First-principles data

cubic LaCoZn3 [Pm-3m], pressure: 15 GPa
functional: LDA
average DOS within approximately ±0.2 eV of the Fermi level: 0.760 states/eV per atom
max. atomic spin moment ms: 0.000 μB

tetragonal V8Cr [I4/mmm]
functional: BEEF-vdW
average DOS within approximately ±0.2 eV of the Fermi level: 1.690 states/eV per atom